With HSE, we obtain for a complex of Zr replacing Ga and Be replacing Ga ($\mathrm{Zr_{Ga}}$–$\mathrm{Be_{Ga}}$) in monoclinic Ga$_2$O$_3$ (charge +1, spin 1/2, on the Ga site with 4 O at a mean 1.84 Å and the Ga site with 6 O at a mean 2.00 Å, about C1 symmetry, nucleus: Ga with 4 O at 1.83 to 1.88 Å, 3.35 Å from the atom with the most spin) (remark: the isotropic part lacks core polarization) a principal ⁶⁹Ga hyperfine value (smallest in size) of -2.43 MHz, a principal ⁶⁹Ga hyperfine value (middle in size) of -3.57 MHz and a principal ⁶⁹Ga hyperfine value (largest in size) of -3.77 MHz. With HSE, we obtain for a complex of Mn replacing Ga and Mg replacing Ga ($\mathrm{Mn_{Ga}}$–$\mathrm{Mg_{Ga}}$) in wurtzite GaN (charge 0, spin 3/2, about Cs symmetry, nucleus: Ga with 4 N at 1.94 to 1.98 Å, 3.17 Å from the atom with the most spin, mean of 2 alike) (remark: the isotropic part lacks core polarization) a principal ⁶⁹Ga hyperfine value (smallest in size) of 12.0 MHz, a principal ⁶⁹Ga hyperfine value (middle in size) of 12.5 MHz and a principal ⁶⁹Ga hyperfine value (largest in size) of 14.4 MHz.